Simulation summary

formula  space group  system  functional  result
TcMn2Ga2Al10  Cm, No. 8  -  DFT-PBE  lattice parameter along the a axis 5.171 Å; length of lattice vector b 17.32 Å; lattice constant c 5.108 Å; β angle of the conventional unit cell 100.7 deg
WMoN  I4_1md, No. 109  +1% uniaxial strain along [110]  DFT-PBEsol  lattice parameter along the a axis 4.254 Å; lattice constant c 7.886 Å; crystallographic density Dx 13.67 g/cm³; average nearest-neighbour interatomic distance 2.084 Å; minimum first-shell distance around N 2.083 Å; maximum first-shell bond length around nitrogen 2.130 Å